Simulation summary

We ran HSE06 on cubic Tl4Al3Si3O12F (P-43n, #218) (temperature: 300) and found that its maximum directional lattice thermal conductivity κ_lat at T = 300 K (BTE with HSE06 force constants) is 1.58 W m-1 K-1, its directionally averaged lattice thermal conductivity κ_L of the isotopically pure crystal at 300 K from the HSE06 phonon BTE is 1.58 W m-1 K-1, its proportion of heat-carrying phonon scattering due to 4-phonon interactions at 300 K (Peierls-Boltzmann equation, HSE06 hybrid functional) is 16.0 %, its Λ_50 at 300 K (phonon BTE, HSE06) is 4.4 nm, its HSE06 lattice thermal conductivity in the a direction at 300 K from the phonon BTE is 1.58 W m-1 K-1 and its κ_L along b at 300 K (BTE, HSE06) is 1.58 W m-1 K-1.
We ran r2SCAN on hexagonal Au3Hg (P63/mmc, #194) and found that its density ρ is 17.90 g/cm^3, its energy relative to the most stable decomposition products is 50 meV atom⁻¹, its cohesive energy E_c is 2.62 eV/atom and its DOS at E_F is 0.26 per eV per atom.
When orthorhombic Ca2ScIn2GaO8 (Pmc21, #26) is calculated with HSE06, the volume is 11.8 Å3/atom.
We ran PBEsol on cubic ScTiRu2 (Fm-3m, #225) and found that its G is 85 GPa and its elastic modulus is 224 GPa.
We ran HSE06 on MgZnNi3O8 (R-3m) and found that its formation energy is -1.17 eV/atom.
When cubic antiperovskite K3OI (temperature: 300) is calculated with Boltzmann equation in r2SCAN, the average κ_L at 300 K (BTE, r2SCAN) is 0.86 W m-1 K-1, the lattice thermal conductivity along the least conductive direction at 300 K (BTE, r2SCAN) is 0.86 W m-1 K-1, the highest-to-lowest directional ratio of lattice thermal conductivity κ_l at 300 K obtained by solving the BTE with r2SCAN force constants is 1.00, the average frequency-normalised phonon linewidth at 300 K (Boltzmann transport, r2SCAN) is 6.20 % and the r2SCAN BTE coherent share of κ_lat at 300 K is 14.00 %.
We ran r2SCAN on cubic Ba3WN4 (I-43m, #217) and found that its volume is 19.8 Å3/atom.
We ran HSE06 on orthorhombic K2TiMoN4 (Pca21, #29) and found that its formation energy is -0.76 eV/atom.